Computed values

Calculations on a single Sc atom inserted into an amorphous SiCN:H network with 39 at.% H (cell average, taking the minimum-energy configuration from each cell) with PBEsol on r²SCAN geometries (remark: not checked against measurements; the glass is a bond-switching model) yield a (1+/3+) defect level above the top of the valence band of 0.02 eV and a (0/1+) defect level above the top of the valence band of 2.43 eV.
Calculations on an O substitutional on C in 4H-silicon carbide (4H polytype, charge 0, on the C site with 4 Si at 1.89 Å, atom: Si with 1 O at 1.68 Å and 3 C at 1.84 to 1.91 Å, 1.7 Å from the defect) with r²SCAN ΔSCF (remark: such values missed their lab check; the frozen core may make Si's shifts 10 to 20% too large) yield a Si 2p binding energy shift with respect to the corresponding site in the pristine bulk of 0.65 eV, a Si 2p XPS chemical shift vs. the mean of all silicon sites in the defect-free crystal of 0.67 eV, a Si 2p BE shift due to initial-state effects, relative to the same lattice site in the pristine bulk of 0.51 eV and a final-state contribution to the Si 2p core-level shift relative to the same site in the perfect crystal of 0.14 eV.
Calculations on atomic O coadsorbed with 16.9 preadsorbed Si atoms per nm² on Mo(110) (slab cell with a surface area of 1.12 nm²) with RPBE//rev-vdW-DF2 (remark: the same calculation in rev-vdW-DF2 missed its lab check on clean surfaces; the surface itself rearranges; the layer rearranges into a higher form than its reference, and a lower one may exist) yield an E_form using H2O gas and H2 gas as references of -0.68 eV and an adsorption energy penalty vs. the clean surface (positive = weaker binding) of 0.73 eV.
Calculations on AlH2(N(CH3)2) adsorbed on Al-terminated γ-TiAl(110) with rev-vdW-DF2 yield a shortest bond from adsorbate Al to surface Al of 2.67 Å, a closest Al(ads)–Ti(surf) contact of 2.83 Å, a closest N(ads)–Al(surf) contact of 2.00 Å, a closest H(ads)–Al(surf) contact of 1.75 Å, an adsorbate Al–N bond length of 1.99 Å and an adsorbate C–N bond length of 1.48 Å.
With r²SCAN+rVV10, we obtain for the reaction H2 → H* + H* on W native oxide, modeled as a-WO3 with 4.1 OH/nm² (in-plane cell area 1.46 nm²) (remark: not checked against measurements; one patch of a glass that a learned potential made) a reaction energy to the adsorbed products, relative to the separated reactants of 0.95 eV.
With RPBE//rev-vdW-DF2, we obtain for SiF3I* dissociation to SiF2I* + F* over the Ru/Si-terminated CsCl-type RuSi(110) slab (remark: only an estimate, as no saddle converged) an Ea,app (from the gas-phase reactant) of 1.74 eV.
With r²SCAN+rVV10//rev-vdW-DF2, we obtain for the dissociation AlF* → Al* + F* on Al/Ni-terminated NiAl(110) (remark: the same calculation in rev-vdW-DF2 missed its lab check) an activation barrier relative to the adsorbed reactant of 1.63 eV and an Ea,app (from the gas-phase reactant) of -1.09 eV.
With transition-state theory on rev-vdW-DF2//r²SCAN+rVV10, we obtain for (benzene)(1,3-cyclohexadiene)ruthenium adsorbed on a full inhibitor layer of bis(dimethylamino)dimethylsilane (bound by SiMe2(NMe2)2 → SiC4H12N* + C2H6N*; 1.1 per nm²) on clean TiN(100) surface (surface cell area 1.78 nm², p = 10 Pa) (remark: not checked against measurements; its electronic state is in doubt; with estimated vibrations) a log10 θeq of the intact molecule at 250 °C, neglecting reactions of -8.9.